Q: What does r2SCAN meta-GGA give for Ti4ScN5 (space group Immm)?
A: The lightness (L*) is 77, the a* value is 11, the colour coordinate b* is 57 and the C* value in CIELAB color space is 58.